compound & case & functional & remark & result \\
\hline
Al substituting for Ni at the Σ5 (310)[001] symmetric tilt grain boundary in CsCl-type NiAl & 3.86 solute atoms per nm² & r2SCAN + Landauer transport & this method missed its lab check on pure metals' clean boundaries; the solute changed the boundary's structure; may not be converged & excess specific resistance relative to the clean boundary 0.262 fΩ m²; RA 0.837 fΩ m²; average electron reflection coefficient 45.6 %; Landauer conductance per unit cross-sectional area 0.5447 ×10¹⁵ S/m² \\
B at the Σ9 (114)[1-10] symmetric tilt boundary in body-centred cubic Mo & interstitial occupancy, solute areal density of 1.19×10¹⁴ cm⁻² & LAK + Landauer transport & the same calculation in r2SCAN missed its lab check on pure metals' clean boundaries & excess specific resistance relative to the clean boundary -0.026 fΩ m²; RA 0.931 fΩ m²; average electron reflection coefficient 52.5 %; Landauer conductance per unit cross-sectional area 0.5637 ×10¹⁵ S/m² \\
N-decorated (20-21)[1-210] symmetric tilt grain boundary in hcp Ru & interstitial occupancy, solute areal density of 4.18×10¹⁴ cm⁻² & r2SCAN + Landauer transport & this method missed its lab check on pure metals' clean boundaries; may not be converged & excess specific resistance relative to the clean boundary 0.068 fΩ m²; RA 0.534 fΩ m²; average electron reflection coefficient 44.5 %; Landauer conductance per unit cross-sectional area 0.8329 ×10¹⁵ S/m² \\
Si at the Σ3(111)[1-10] coherent twin boundary in fcc Rh & substitutional at Rh site, 5.33 solute atoms/nm² & LAK + Landauer transport & the same calculation in r2SCAN missed its lab check on pure metals' clean boundaries; may not be converged & excess specific resistance relative to the clean boundary 0.312 fΩ m²; RA 0.379 fΩ m²; average electron reflection coefficient 45.8 %; Landauer conductance per unit cross-sectional area 1.208 ×10¹⁵ S/m² \\
Cu substituting for Al at the asymmetric 31° grain boundary (-5 -3 4)/(-3 2 1) in θ-CuAl2 & lowest-energy of the configurations sampled, 7.25 antisite atoms nm⁻² & LAK + Landauer transport & the same calculation in r2SCAN missed its lab check on pure metals' clean boundaries; includes any change in the boundary's own structure; may depend on the cell's size & excess specific resistance relative to the clean boundary 0.353 fΩ m² \\
O in the asymmetric 52.2° Σ75 GB with boundary planes (3 -4 0) and (2 -11 10) in CsCl-structure RuAl & putative ground state, 4.5 solutes/nm² & r2SCAN + Landauer transport & this method missed its lab check on pure metals' clean boundaries; the solute changed the boundary's structure; a lower structure may exist; without spin, though a magnetic state lies lower & excess specific resistance relative to the clean boundary 0.77 fΩ m²; RA 2.11 fΩ m²; mean electron reflection probability for incidence from the (3 -4 0) grain 74.1 %; mean electron reflection probability for incidence from the (2 -11 10) grain 74.2 %; Landauer conductance per unit cross-sectional area 0.3520 ×10¹⁵ S/m² \\
Ru at the Σ9 (221)[1-10] symmetric tilt grain boundary in fcc Cu & substitutional at Cu site, 5.21 solute atoms/nm² & LAK + Landauer transport & the same calculation in r2SCAN missed its lab check on pure metals' clean boundaries; the solute hardly binds there; the solute's site lies off the boundary plane; may not be converged & excess specific resistance relative to the clean boundary 0.37 fΩ m²; RA 0.625 fΩ m²; average electron reflection coefficient 41.6 %; Landauer conductance per unit cross-sectional area 0.6658 ×10¹⁵ S/m² \\